Calculated properties

r2SCAN+rVV10 gives a top Ca atom (originally bonded to 7 F) carrying 2 OCH3 (the surface has 2 F fewer) on CaF2(111) (1.52 nm² cell) a Bader charge of the Ca atom of 1.68 e, a total Bader charge of the ligands of -1.63 e, an outward displacement of the Ca atom of 0.01 Å, a length of the Ca atom's shortest bond to the surface of 2.34 Å and a number of the Ca atom's remaining bonds to the surface of 5.

DFT (r2SCAN) gives Ca on Y's site in rhombohedral YOF in R-3m a Bader charge of the Ca atom (defect charge +2) of 1.64 e and a Bader charge of the Ca atom (defect charge -1) of 1.63 e.